Calculated properties

r2SCAN+rVV10 gives a polar o-phase (Pca21) HfO2 (010) film with 4 layers of metal ions and vacuum on both sides (polar axis c, with 2 H2O taken up on each face per 26 Å² cell) (remark: not checked against measurements) a ratio of mid-film to bulk polar displacement along the bulk polar direction of 106 %, an in-plane cation–anion polar displacement magnitude δ∥ at the film center of 0.305 angstrom and an out-of-plane cation–anion polar displacement magnitude δ⊥ at the film center of 0.000 angstrom.